Compound & System & Functional & Remark & r(O-Hf) [Å] & Length of the O-Si bond to the adsorbed species [Å] & H···A hydrogen-bond length (accepted from O) [Å] \\
\hline
hydroxylated m-HfO2(-111) with 2.3 terminal OH, 2.3 bridging OH and 2.3 H2O per nm² & surface O atom (bonded to Hf, and to Si of the adsorbate; accepting an H bond from O; 0.3 Å below the adsorbate-free surface's top heavy atom) beside the adsorbed product of the step O-H* + SiH3(NiPr2) → O-SiH3* + HNiPr2, θ = 0.76 nm⁻² & r2SCAN+rVV10 & the product may have lower forms & 2.11 & 1.62 & 1.63 \\